DFT results

## Na₂IrF₆ [P3̄1m, trigonal], under an applied pressure of 10 GPa
DFT-PBEsol results
theoretical band gap Eg: 0.0 eV

## FePt₂Mn₆ [C2/m, monoclinic]
MACE-MPA-0 (machine-learned potential) results
remark: not the ground state
lowest q = 0 optical phonon frequency ν_opt (minus sign if imaginary): 83.26 1/cm

## In₂O₃ [C2/m, monoclinic], (001)-plane biaxial strain: +1.5%
DFT-r2SCAN results
orientationally averaged effective hole mass (harmonic average): 1.814 mₑ
strain energy: 3.080 meV per atom
mean biaxial stress (tension positive): 1.999 GPa

## Ti5TaRu6 [Cmmm], -3% biaxial strain in the (100) plane, other dimensions held
PET-OMat-S (machine-learned potential) results
strain energy: 44.86 meV per atom
mean biaxial stress (tension positive): -17.39 GPa

## NpSn₃ [Pm3̄m, cubic], (001)-plane biaxial strain: +3%
DFT-PBEsol results
density: 10.06 g/cc
average nearest-neighbor distance: 3.230 Å
d_min(Np–first shell): 3.230 Å
first-shell Np bond distance (max.): 3.326 Å
out-of-plane strain normal to (001): -3.052 %

## Fe₂InSi [P4/mmm, tetragonal], spin-polarized, FM
DFT-HSE06 results
N(E) within ~0.4 eV of EF: 0.369 states/eV per atom
spin polarization around the Fermi energy: -54.99 %
maximum atom-resolved spin moment: 2.275 μB

## WNb [Cmme]
LDA+SOC results
theoretical band gap Eg: 0.0 eV

## CrNiF6 [R-3], -2% biaxial strain in the (0001) plane
r2SCAN0 results
theoretical band gap Eg: 3.7 eV

## Na2HgSnCl6 [R3]
DD-r2SCANH results
theoretical smallest valence-to-conduction band gap at the same k-point: 3.596 eV

## Mg4PdPt2 [R-3m]
DFT-HSE06 results
bulk modulus B0: 92 GPa

## Ba₂PtHgN [P4/mmm, tetragonal]
HISS results
theoretical band gap Eg: 0.0 eV

## CrRu₄ [I4/m, tetragonal]
DFT-r2SCAN results
N(E) within ~0.2 eV of EF: 1.147 states/eV per atom

## PdNi₂BiIn₆ [Pm, monoclinic]
DFT (LDA) results
N(E) within ~0.2 eV of EF: 0.433 states/eV per atom

## Pb₃MgHg₂Te₆ [Cmmm, orthorhombic], under an applied pressure of 2 GPa
DFT-PBEsol results
V/N: 29 Å^3/atom

## C8H18N2Te4 [C2/m], at 2 GPa
rVV10 results
V/N: 11 Å^3/atom

## Ba₃Bi₂P₄ [C2/c, monoclinic]
SevenNet-0 (machine-learned potential) results
remark: doubtful: it relaxed to a cell whose proportions differ from the given one's by over 8%
G_VRH: 11.91 GPa
VRH Young's modulus: 32.06 GPa
Hill-averaged Poisson ratio: 0.345
speed of sound (longitudinal, polycrystalline): 3.061 km/s
polycrystalline shear wave velocity: 1.487 km/s
θD from the mean sound velocity: 155.6 K

## Y₂NiAl₄Si₂ [I4/mmm, tetragonal]
rMS-RPBEl results
ΔEf: -0.6 eV/atom

## TeSO4 [C2/c], at 8 GPa
r2SCAN+D3(BJ) results
theoretical smallest valence-to-conduction band gap at the same k-point: 2.828 eV

## EuFCl [P4/nmm, tetragonal], ε = +2% along [001], all other strain components zero
PBEsol+SOC results
magnetization M: 2.3 μ_B/atom

## SnS2 [R-3m]
SevenNet-l3i5+D3(BJ) (machine-learned potential) results
V/N: 23 Å^3/atom

## GeBi₂Te₄ [R3̄m, rhombohedral], (101̄0) in-plane biaxial strain of +2%, no out-of-plane cell relaxation
DSH results
theoretical band gap Eg: 1.0 eV
lab value: unstrained GeBi2Te4 (trigonal, R-3m): band gap = 0.19 eV

## BeZn₃TeS₃ [Amm2, orthorhombic]
PBEsol0 results
theoretical smallest valence-to-conduction band gap at the same k-point: 3.011 eV
median ħω of optical transitions: 7.497 eV

## Pd₂AuBi₄ [R3̄m, rhombohedral], under an applied pressure of 2 GPa
DFT-r2SCAN results
theoretical band gap Eg: 0.0 eV

## BaGeAs₂O₈ [C2/m, monoclinic], (001)-plane biaxial strain: +0.8%
DFT-HSE06 results
theoretical smallest valence-to-conduction band gap at the same k-point: 5.008 eV
median ħω of optical transitions: 12.18 eV

## Sr₂SnO₄ [P4₂/ncm, tetragonal], -1% [001] uniaxial strain
DFT-HSE06 results
E_onset (α = 10 μm⁻¹): 5.668 eV
power reflection coefficient at 589 nm: 8.678 %
real refractive index (589 nm): 1.835
extinction coefficient at 589 nm: 0.000
real refractive index (193 nm): 2.172
extinction coefficient at 193 nm: 0.233

## Zr2Ta2NbCo [C2/m]
PET-OMat-S (machine-learned potential) results
remark: without LO-TO splitting
highest phonon wavenumber at q = 0 (without LO–TO splitting): 258 1/cm

## Al₇Sb₅As₂ [R3m, rhombohedral], (0001)-plane biaxial strain: -1%
TPSSh results
theoretical band gap Eg: 1.3 eV

## CrSeSO₈ [Cm, monoclinic]
rev-vdW-DF2 results
ΔEf: -1.1 eV/atom

## Cd3ZnS3Te [P3m1]
SCAN results
remark: doubtful: it includes the strain energy of another functional's geometry
ΔEf: -0.7 eV/atom

## MgTaRh2 [Fm-3m]
DFT-r2SCAN results
N(E) within ~0.2 eV of EF: 0.719 states/eV per atom
⟨vF⟩: 3.309 10⁵ m/s
C11: 188.1 GPa
C12: 211.9 GPa
C44: 90.80 GPa

## Li4CuCl5 [R3m]
B3LYP results
theoretical band gap Eg: 4.0 eV

## SrNiPdGeSi [Pma2, orthorhombic]
DFT-HSE06 results
ΔEf: -0.6 eV/atom